Computed values

Task: estimate the HSE06 on r²SCAN geometries result for an O atom (neighbours Zn at 1.95 Å (which has 4 O), In at 2.08 Å (5 O), In at 2.08 Å (5 O); 3.44 Å from the defect) at an O vacancy holding one H (charge 0; as H on metal; the missing O was bonded to 3 In and 1 Ga; nearest metals In at 1.9 Å, Zn at 2.1 Å, In at 2.3 Å, Ga at 3.0 Å and Ga at 3.5 Å) in a-InGaZnO₄ at a low density of 5.53 g/cm³ (remark: a learned potential made the glass; this form is never the stable one in HSE06).
Answer: net s spin on the atom (in its PAW sphere) 0.006 electrons and net p spin on the atom (in its PAW sphere) 0.051 electrons